Computed values

Rb6Hg3PbSn2 in Cmcm by HSE06 with spin-orbit coupling => computed bandgap energy 0.40 eV
Hg1 Li4 Ni1 O3 in No. 123 by DFT (r2SCAN) => computed bandgap energy 0.00 eV